Calculated properties

An O atom (bonded to 2 Ga; 2.82 Å from the defect) at interstitial H (charge -1; as H on metal; nearest metals Zn at 1.6 Å, Zn at 1.8 Å, Ga at 3.1 Å, Ga at 3.1 Å and Zn at 3.3 Å) in amorphous GaZnO_x (Ga/Zn = 1/1) was studied in r²SCAN (remark: such values missed their lab check; a learned potential made the glass; usually not the lowest form at this charge), where its electric quadrupole coupling constant C_Q of the O-17 nucleus equals -6.42 MHz and its quadrupole asymmetry parameter η equals 0.55. An O atom (bonded to 3 In and 1 Zn; 2.90 Å from the defect) at an O vacancy with one H 4.0 Å away (charge -1; as H on metal; the missing O was bonded to 2 In and 2 Zn; the metals nearest to the vacant site are Ga at 1.6 Å, In at 1.6 Å, Zn at 2.1 Å, Ga at 3.2 Å and Zn at 3.4 Å) in amorphous oxide with a metal composition of In:Ga:Zn = 3:1:1 was studied in r²SCAN (remark: such values missed their lab check; a learned potential made the glass; it may ionize in a larger cell; metals trap two of the electrons, and in HSE06 such forms are almost never as stable as charge +1), where its electric quadrupole coupling constant C_Q of the O-17 nucleus equals -2.36 MHz and its quadrupole asymmetry parameter η equals 0.70. An O atom (bonded to 2 In and 1 Ga; 3.80 Å from the defect) at an O vacancy holding one H (charge +1; as H on metal; the missing O was bonded to 2 In and 2 Ga; nearest metals Ga at 2.1 Å, In at 2.2 Å, Ga at 2.4 Å, In at 2.9 Å and In at 3.4 Å) in amorphous InGaO_x (In/Ga = 1/1) was studied in r²SCAN (remark: such values missed their lab check; a learned potential made the glass; the structure isn't a minimum in HSE06), where its electric quadrupole coupling constant C_Q of the O-17 nucleus equals 5.61 MHz and its quadrupole asymmetry parameter η equals 0.23. An O atom (bonded to 3 Ga; 3.18 Å from the defect) at interstitial H (charge -1; as H on metal; nearest metals Ga at 1.5 Å, Ga at 2.5 Å, Ga at 3.0 Å, Ga at 3.1 Å and Ga at 3.3 Å) in amorphous InGaO_x (In/Ga = 1/2) was studied in r²SCAN (remark: such values missed their lab check; a learned potential made the glass; usually not the lowest form at this charge), where its electric quadrupole coupling constant C_Q of the O-17 nucleus equals 5.61 MHz and its quadrupole asymmetry parameter η equals 0.53. Within LAK on r2SCAN geometries, an O atom (bonded to 4 In; to 3 In without the defect; 2.65 Å from the defect) at interstitial H (charge -1; as H on metal; nearest metals In at 1.8 Å, In at 2.0 Å, In at 2.9 Å, In at 3.1 Å and In at 3.1 Å) in In2O3 in the amorphous state (remark: such values missed their lab check; a learned potential made the glass; usually not the lowest form at this charge; includes a lasting rearrangement of the glass) is found to have an electric quadrupole coupling constant C_Q of the O-17 nucleus of 1.90 MHz. Within r²SCAN, an O atom (bonded to 3 In and 1 Zn; 2.68 Å from the defect) at interstitial H (charge -1; as a hydroxyl; nearest metals In at 2.4 Å, In at 2.5 Å, In at 2.6 Å, Zn at 2.6 Å and In at 2.9 Å) in amorphous InZnO_x (In/Zn = 2/1) (remark: such values missed their lab check; a learned potential made the glass; the structure isn't a minimum in HSE06; it may ionize in a larger cell; metals trap two of the electrons, and in HSE06 such forms are almost never as stable as charge +1; includes a lasting rearrangement of the glass; the sign means little, as η is near 1) is found to have an electric quadrupole coupling constant C_Q of the O-17 nucleus of -2.85 MHz and a quadrupole asymmetry parameter η of 0.91. Within HSE06 on r2SCAN geometries, an O atom (bonded to 4 In; 2.83 Å from the defect) at an O vacancy (charge 0; the missing O was bonded to 2 In and 2 Ga; nearest metals Ga at 1.5 Å, Ga at 1.7 Å, In at 2.5 Å, In at 2.7 Å and In at 3.6 Å) in amorphous InGaO_x (In/Ga = 3/1) (remark: such values missed their lab check; a learned potential made the glass) is found to have an electric quadrupole coupling constant C_Q of the O-17 nucleus of 1.59 MHz. Within LAK on r2SCAN geometries, an O atom (bonded to 3 Ga at 1.88 to 1.93 Å) in amorphous GaZnO_x (Ga/Zn = 2/1) (defect-free, quenched sample 7) (remark: such values missed their lab check; a learned potential made the glass) is found to have an electric quadrupole coupling constant C_Q of the O-17 nucleus of 5.09 MHz. Within r²SCAN, an O atom (bonded to 2 Ga and 1 Zn; 2.91 Å from the defect) at an O vacancy with one H 2.2 Å away (charge -1; as H on metal; the missing O was bonded to 2 Ga and 1 Zn; the metals nearest to the vacant site are Ga at 1.4 Å, Ga at 1.6 Å, Zn at 2.4 Å, Ga at 2.7 Å and Zn at 3.1 Å) in amorphous GaZnO_x (Ga/Zn = 5/1) (remark: such values missed their lab check; a learned potential made the glass; metals trap two of the electrons) is found to have an electric quadrupole coupling constant C_Q of the O-17 nucleus of 5.00 MHz and a quadrupole asymmetry parameter η of 0.74. An O atom (bonded to 4 Zn; 2.97 Å from the defect) at interstitial H (charge -1; as a hydroxyl; nearest metals Zn at 2.4 Å, Ga at 2.4 Å, Zn at 2.5 Å, Zn at 2.7 Å and Zn at 2.7 Å) in amorphous GaZnO_x (Ga/Zn = 1/5) was studied in HSE06 on r2SCAN geometries (remark: such values missed their lab check; a learned potential made the glass; metals trap two of the electrons, and in HSE06 such forms are almost never as stable as charge +1; includes a lasting rearrangement of the glass), where its electric quadrupole coupling constant C_Q of the O-17 nucleus equals 3.21 MHz. An O atom (bonded to 3 In and 1 Zn; 3.27 Å from the defect) at an O vacancy holding one H (charge +1; as H on metal; the missing O was bonded to 1 In and 2 Zn; nearest metals Zn at 1.8 Å, Zn at 1.9 Å, In at 2.4 Å, In at 3.4 Å and Zn at 3.5 Å) in amorphous InZnO_x (In/Zn = 1/1) was studied in HSE06 on r2SCAN geometries (remark: such values missed their lab check; a learned potential made the glass), where its electric quadrupole coupling constant C_Q of the O-17 nucleus equals 2.74 MHz. An O atom (bonded to 1 In and 2 Ga; 3.28 Å from the defect) at an O vacancy (charge 0; the missing O was bonded to 2 Ga and 1 Zn; nearest metals Ga at 1.6 Å, Zn at 1.7 Å, Ga at 2.2 Å, Ga at 2.6 Å and In at 3.3 Å) in amorphous oxide with a metal composition of In:Ga:Zn = 1:4:1 was studied in HSE06 on r2SCAN geometries (remark: such values missed their lab check; a learned potential made the glass), where its electric quadrupole coupling constant C_Q of the O-17 nucleus equals 4.59 MHz.